First-principles data

| formula | space group | case | method | calculated band gap [eV] |
|---|---|---|---|---|
| PbZrSe3 | P63/mmc | keeping the BaZrSe3 lattice | DFT (r2SCAN) | 0.00 |